DFT results

| Formula | Space group | Case | Method | Result | experiment |
|---|---|---|---|---|---|
| delafossite CoCuO2 | - | - | r2SCAN | density 6.55 g/cm³; energy above competing phases -53 meV/atom; cohesive energy 4.66 eV/atom | - |
| Sn3Hf5Ba | P4/mmm, No. 123 | - | r2SCAN | density 10.05 g/cm³; energy above competing phases 151 meV/atom; cohesive energy 5.15 eV/atom; states at Fermi level 1.13 per eV per atom | - |
| SmScS2 | R-3m | - | r2SCAN | density 5.35 g/cm³; energy above competing phases 28 meV/atom; states at Fermi level 0.47 per eV per atom | - |
| HfBaTe2 | Pm, No. 6 | - | r2SCAN | density 6.43 g/cm³; energy above competing phases 47 meV/atom; cohesive energy 4.65 eV/atom; states at Fermi level 0.16 per eV per atom | - |
| Hf2GeO6 | C2/c | - | r2SCAN | density 9.12 g/cm³; energy above competing phases 11 meV/atom; cohesive energy 6.88 eV/atom | - |
| Fe2Si | P-3m1, No. 164 | - | r2SCAN | density 7.33 g/cm³; cohesive energy 4.87 eV/atom; states at Fermi level 0.266 per eV per atom | Fe2Si (phase not stated): density = 7 g/cm³ |
| Ta2N | Pnnm | no spin | r2SCAN | density 15.70 g/cm³; cohesive energy 7.90 eV/atom; states at Fermi level 0.392 per eV per atom | Ta2N (P63/mmc): cohesive energy = 7.98 eV per atom (atomization enthalpy at 298 K, thermochemical cycle); Ta2N (hexagonal): density = 15.8 g/cm³ |
| Sr3TiO5 | C2/c | no spin | r2SCAN | density 4.95 g/cm³; cohesive energy 5.88 eV/atom | - |
| Mn2V | P-3m1, No. 164 | - | r2SCAN | density 6.38 g/cm³; energy above competing phases 18 meV/atom; cohesive energy 3.85 eV/atom; states at Fermi level 0.53 per eV per atom | - |
| TiZrGe2N5 | P3m1, No. 156 | - | r2SCAN | density 5.58 g/cm³; energy above competing phases 101 meV/atom; cohesive energy 5.56 eV/atom; states at Fermi level 0.10 per eV per atom | - |
| MoNiO4 | I41md, No. 109 | - | r2SCAN+U | density 5.62 g/cm³; energy above competing phases 80 meV/atom | - |
| Sc2NiSe5 | P21/m, No. 11 | - | r2SCAN+rVV10 | density 5.01 g/cm³; energy above competing phases 69 meV/atom; cohesive energy 4.65 eV/atom; states at Fermi level 0.18 per eV per atom | - |
| Ta3Sb4 | P63/m, No. 176 | - | r2SCAN+rVV10 | density 9.55 g/cm³; energy above competing phases 228 meV/atom; cohesive energy 5.15 eV/atom; states at Fermi level 0.32 per eV per atom | - |
| Rh3Nb | Pm-3m, No. 221 | - | r2SCAN | density 11.54 g/cm³; energy above competing phases 7 meV/atom; cohesive energy 6.26 eV/atom; states at Fermi level 0.50 per eV per atom | - |
| MnSrF6 | R-3, No. 148 | - | r2SCAN | density 4.37 g/cm³; energy above competing phases -138 meV/atom; cohesive energy 4.62 eV/atom | MnSrF6 (BaGeF6 type, R-3m): density = 4.43 g/cm³ (powder, X-ray density) |
| AgCu3PO2 | P1, No. 1 | - | r2SCAN+rVV10 | density 6.74 g/cm³; energy above competing phases 112 meV/atom; cohesive energy 4.31 eV/atom; states at Fermi level 0.18 per eV per atom | - |